{"formula": "NiIn₂", "sg": "P4/mmm", "xc": "PBEsol", "softest optical mode frequency at q = 0 (negative if unstable) [cm-1]": 77.84}
{"formula": "NiCu4", "sg": "I4/m", "case": "-2.4% biaxial strain in the (001) plane", "xc": "HSE06", "softest optical mode frequency at q = 0 (negative if unstable) [cm-1]": 162.9}